Simulation summary

The O-Si pair (O_i–Si_Hf) in m-hafnium oxide (lowest-energy structure taken separately for each charge) was studied in HSE06 hybrid DFT (remark: the supercell may bias an open shell's anisotropy; not checked against measurements), where its lowest principal value of the elastic dipole tensor for q = +1, E_F = E_VBM (positive = expansive) equals -9.2 eV, its elastic dipole tensor, middle principal component, q = +1, E_F at VBM, positive if the defect expands the lattice equals -3.5 eV and its P_1 in the +1 charge state for E_F = E_v (elastic dipole principal values ordered P_1 ≥ P_2 ≥ P_3, positive for dilatation of the crystal) equals 12.8 eV.
Within HSE06 hybrid DFT, a Ni-on-Si substitution in 4H-silicon carbide (lowest-energy structure taken separately for each charge) (remark: not checked against measurements) is found to have a lowest principal value of the elastic dipole tensor for q = -2, E_F = E_VBM (positive = expansive) of 3.0 eV, an elastic dipole tensor, middle principal component, q = -2, E_F at VBM, positive if the defect expands the lattice of 3.0 eV and a P_1 in the -2 charge state for E_F = E_v (elastic dipole principal values ordered P_1 ≥ P_2 ≥ P_3, positive for dilatation of the crystal) of 15.2 eV.
Within r2SCAN meta-GGA, an As interstitial in aluminum nitride (AlN) (at the global minimum of its migration energy profile) (remark: a rival form or path lies close; not checked against measurements) is found to have a lowest principal value of the elastic dipole tensor for q = -1, E_F = E_VBM (positive = expansive) of 23.6 eV, an elastic dipole tensor, middle principal component, q = -1, E_F at VBM, positive if the defect expands the lattice of 33.6 eV and a P_1 in the -1 charge state for E_F = E_v (elastic dipole principal values ordered P_1 ≥ P_2 ≥ P_3, positive for dilatation of the crystal) of 38.6 eV.
Within HSE06 hybrid DFT, the Ni-Al pair (Ni_i–Al_Si) in silicon (Si) (lowest-energy structure taken separately for each charge) is found to have an algebraically smallest eigenvalue of P_ij, the elastic dipole tensor, in the 0 charge state (positive if the crystal expands) of 3.9 eV, a P_2 (q = 0), elastic dipole tensor eigenvalue with P_1 ≤ P_2 ≤ P_3 (positive for expansion) of 7.9 eV and a P_1 in the 0 charge state (elastic dipole principal values ordered P_1 ≥ P_2 ≥ P_3, positive for dilatation of the crystal) of 10.0 eV.
Interstitial H in θ-Al2O3 in C2/m (in its lowest form at each charge) was studied in HSE06 hybrid DFT (remark: not checked against measurements), where its lowest principal value of the elastic dipole tensor for q = +1, E_F = E_VBM (positive = expansive) equals -0.9 eV, its elastic dipole tensor, middle principal component, q = +1, E_F at VBM, positive if the defect expands the lattice equals 3.5 eV and its P_1 in the +1 charge state for E_F = E_v (elastic dipole principal values ordered P_1 ≥ P_2 ≥ P_3, positive for dilatation of the crystal) equals 6.2 eV.
Within r2SCAN meta-GGA, As on Ga's site in wurtzite GaN in P63mc (in its lowest form at each charge) (remark: not checked against measurements) is found to have an algebraically smallest eigenvalue of P_ij, the elastic dipole tensor, in the 0 charge state (positive if the crystal expands) of 3.7 eV, a P_2 (q = 0), elastic dipole tensor eigenvalue with P_1 ≤ P_2 ≤ P_3 (positive for expansion) of 3.7 eV and a P_1 in the 0 charge state (elastic dipole principal values ordered P_1 ≥ P_2 ≥ P_3, positive for dilatation of the crystal) of 15.3 eV.
The N-C pair (N_O–C_O) in monoclinic gallium oxide (lowest-energy structure taken separately for each charge) was studied in r2SCAN meta-GGA (remark: not checked against measurements), where its lowest principal value of the elastic dipole tensor for q = +3, E_F = E_VBM (positive = expansive) equals 2.2 eV, its elastic dipole tensor, middle principal component, q = +3, E_F at VBM, positive if the defect expands the lattice equals 14.2 eV and its P_1 in the +3 charge state for E_F = E_v (elastic dipole principal values ordered P_1 ≥ P_2 ≥ P_3, positive for dilatation of the crystal) equals 19.3 eV.